DFT-PBEsol predicts that Li2BaBiP in I4mm has a cell volume per atom of 23.5 Å³/atom.

DFT-r2SCAN predicts that ZrNiB4 in Cmmm has an electron-phonon resistivity at 300 K of 26.9 uOhm cm.

DFT-HSE06 gives Sr2Mg2HfScAu4 in C222 a compression modulus of 60 GPa.

Experimentally, unstrained NaCl (NaCl type, Fm-3m) has a band gap of 8.5 eV. DD-RSH-CAM gives B1 sodium chloride ((110) in-plane biaxial strain of +2.4%, no out-of-plane cell relaxation) a calculated lowest direct band-gap energy E_dir of 8.553 eV.

GAM predicts that CuHg2GaTe3S in P1 has an E_form of -0.14 eV/atom.

r2SCAN+SOC gives SrPbCu2As2 in P-3m1 a DOS within ~0.2 eV of E_F of 0.216 states/eV per atom.

optB88-vdW gives Ti3MoC2N2 in Cmmm (remark: doubtful: it includes the strain energy of another functional's geometry) an E_form of -1.23 eV/atom.

r2SCAN+rVV10 gives lithium hexafluoroplumbate (Li2PbF6) in P-31m an E_form of -2.67 eV/atom.